Computed values

A free-standing 2D crystal of GaInSSe (in-plane εxx = εyy = +1%) was studied in DFT-r2SCAN, where its EA equals 4.3 eV. A free-standing 2D crystal of gallium selenide (GaSe) was studied in HSE06@PBE, where its EA equals 3.3 eV. A free-standing 2D crystal of InBi2SbTe6 (in-plane εxx = εyy = +1%) was studied in DFT-PBEsol (remark: doubtful), where its EA equals 4.7 eV. Within HSE06@PBE, a free-standing 2D crystal of W3S4Se2 (remark: doubtful) is found to have an EA of 3.0 eV. A free-standing 2D crystal of tungsten ditelluride (WTe2) was studied in r2SCAN+SOC, where its EA equals 3.8 eV. A free-standing 2D crystal of GaBi3Se3Te3 was studied in DFT-HSE06 (remark: doubtful), where its EA equals 4.8 eV. A free-standing 2D crystal of In5SbSe9 (at the lattice parameters of Bi5SbSe9) was studied in DFT-PBEsol, where its EA equals 5.2 eV. A sheet of WMoSe4 (+3% biaxial strain in its plane) was studied in DFT-PBEsol, where its EA equals 4.1 eV. Within PBE+D3, a free-standing 2D crystal of HgGeCl6 is found to have an EA of 5.2 eV. A sheet of ScTeCl (+2% uniaxial strain along a shortest lattice vector, other dimensions held) was studied in r2SCAN+rVV10, where its EA equals 4.9 eV. A free-standing 2D crystal of LuLaGeI2 was studied in HSE03 (remark: doubtful), where its EA equals 4.2 eV. A free-standing 2D crystal of VSSe (in-plane εxx = εyy = -1%) was studied in DFT-HSE06 (remark: doubtful), where its EA equals 5.5 eV. Within DFT-r2SCAN, a free-standing 2D crystal of Ga2SeS (remark: doubtful) is found to have an EA of 3.7 eV. A free-standing 2D crystal of Ga2TeSe was studied in PBE+D3(BJ) (remark: doubtful), where its EA equals 3.8 eV. Within WC, a free-standing 2D crystal of ZrSSe (remark: doubtful) is found to have an EA of 5.0 eV. Within DFT-PBEsol, a sheet of ScInSb2Te6 (remark: doubtful) is found to have an EA of 4.8 eV.